With r²SCAN+rVV10, we obtain for a single cobalt adatom on Cu(111) whose surface layer is a quarter Bi (remark: the added element's arrangement is assumed) an energy change on exchange with a surface atom of -0.979 eV.